Computed values

trigonal Fe2Co3Ga (P-3m1, No. 164) | r2SCAN meta-GGA | max. atomic moment: 3.00 Bohr magnetons | net magnetization: 1.70 T | absolute spin polarisation at the Fermi level: 65 % | energy change from FM to the most stable non-FM ordering: 116 meV per magnetic atom
orthorhombic Hf3FeSi3 (Cmcm, No. 63) | r2SCAN meta-GGA | max. atomic moment: 2.14 Bohr magnetons | net magnetization: 0.00 T | absolute spin polarisation at the Fermi level: 0.00 % | energy change from FM to the most stable non-FM ordering: -78 meV per magnetic atom
orthorhombic SrLaN3 (Cmcm, No. 63) | r2SCAN meta-GGA | max. atomic moment: 0.26 Bohr magnetons | net magnetization: 0.00 T | energy change from FM to the most stable non-FM ordering: -49 meV per magnetic atom
trigonal Gd3O(CO3)3(OH) (P31c, No. 159) | r2SCAN meta-GGA (remark: the magnetic order is undecided) | max. atomic moment: 6.82 Bohr magnetons | net magnetization: 0.00 T | energy change from FM to the most stable non-FM ordering: 0.0 meV per magnetic atom
GdZr6TaO16 (P1) | r2SCAN meta-GGA (remark: the magnetic order is undecided) | max. atomic moment: 6.81 Bohr magnetons | net magnetization: 0.29 T | energy change from FM to the most stable non-FM ordering: 0.0 meV per magnetic atom
triclinic NaGdGe38Se8S32 (P1, No. 1) | r2SCAN meta-GGA (remark: the magnetic order is undecided) | max. atomic moment: 6.97 Bohr magnetons | net magnetization: 0.04 T | energy change from FM to the most stable non-FM ordering: 0.0 meV per magnetic atom
triclinic Ba16AuZr3O24 (P-1, No. 2) | r2SCAN0 (remark: the magnetic order is undecided) | max. atomic moment: 0.34 Bohr magnetons | net magnetization: 0.01 T
CaMnAlO4 (Pnma) | r2SCAN meta-GGA (remark: the magnetic order is undecided) | max. atomic moment: 3.32 Bohr magnetons | net magnetization: 0.54 T | energy change from FM to the most stable non-FM ordering: 0.0 meV per magnetic atom